Task: estimate the revPBE result for the (001) surface of Cd2P3I (C2/c) (14.7 Å film) (remark: doubtful: a missing or small moment may come from starting with too little spin, or none).
Answer: work function 4.8 eV

Q: What does DFT (PBEsol) give for the (100) monoclinic FeCoNi surface (C2/m, No. 12) (slab thickness = 18.1 Å)?
A: The work function is 5.1 eV.

As measured, PbS (Fm-3m) has a work function of 4.8 eV.
Q: What does HSE06 hybrid DFT give for the (110) face of galena (lead sulfide) (Fm-3m, No. 225) (slab thickness = 6.4 Å)?
A: The work function is 4.4 eV.

When NiSi (Pnma) is measured, the work function is 4.82 eV.
Task: estimate the DFT (PBE) result for the (001) MnP-type nickel monosilicide surface (Pnma, No. 62) (slab thickness = 11.3 Å).
Answer: work function 4.5 eV

Q: What does DFT (PBE) give for a free-standing 2D crystal of trigonal Ta2ZnS4 (P-3m1, No. 164) (2 layers thick) (remark: doubtful)?
A: The work function is 5.3 eV.

Task: estimate the r2SCAN meta-GGA result for the (110) monoclinic W3Mo4 surface (C2/m, No. 12) (slab thickness = 8.6 Å).
Answer: work function 4.4 eV

Q: What does vdW-DF2 give for the (110) orthorhombic PtPdAuIn surface (Pmm2, No. 25) (slab thickness = 4.8 Å)?
A: The work function is 4.9 eV.

Q: What does PBE+D3(BJ) give for a sheet of In3Te4 (R-3m) (2 layers)?
A: The work function is 5.0 eV.